Computed values

We ran DFT (PBEsol) on the (11-20) surface of AlB2-type HfB2 (P6/mmm) (7.8 Å film) and found that its density of electronic states g(E) within roughly 0.2 eV on either side of the Fermi level is 0.442 states/eV per atom.
We ran DFT (PBE) on the (0001) facet of hexagonal MoRu<sub>3</sub> intermetallic (P6<sub>3</sub>/mmc, No. 194) (d<sub>slab</sub> = 6.4 Å) and found that its surface formation energy is 2.51 J/m².